CdZn$_{5}$S$_{3}$Te$_{3}$ (space group P3m1), neutral tellurium-site vacancy (next to 4 Zn), simulation box of 36 atoms
functional: DFT (r2SCAN)
calculated HOMO-LUMO gap: 0.144 eV

Al$_{2}$NP (space group P3m1), phosphorus-site silicon, 25% Si substitution
functional: DFT (PBE)
calculated HOMO-LUMO gap: 0.000 eV

In4Ga2P3As3 (space group P3m1), Se substituting for P (site 1 of 3), 16.7% Se
functional: PBEsol+D3
calculated HOMO-LUMO gap: 0.000 eV

Sn$_{3}$PtSe$_{8}$ (space group P$\bar{3}$m1), neutral selenium-site vacancy (site 3 of 4), simulation box of 36 atoms
functional: rVV10
calculated HOMO-LUMO gap: 0.000 eV

GeSb$_{2}$SeTe$_{3}$ (space group R3m), neutral tellurium-site vacancy (next to 6 Sb), (0001) biaxial strain ε = -1.5% (indexed on the ordered crystal's axes), 28 atoms per cell
functional: DFT (LDA)
calculated HOMO-LUMO gap: 0.025 eV

In$_{2}$AlP$_{2}$As (space group P3m1), neutral phosphorus on the indium site (next to 3 As and 1 P), simulation box of 24 atoms
functional: r²SCAN0
calculated HOMO-LUMO gap: 1.031 eV

PbWO$_{4}$ (space group C2/c), neutral tungsten-site vacancy, simulation box of 24 atoms
functional: hybrid DFT (HSE06)
calculated HOMO-LUMO gap: 1.496 eV

PdSeS (space group P2$_{1}$/c), palladium-site iridium (site 2 of 2), 25% Ir substitution
functional: DFT (PBE)
calculated HOMO-LUMO gap: 0.000 eV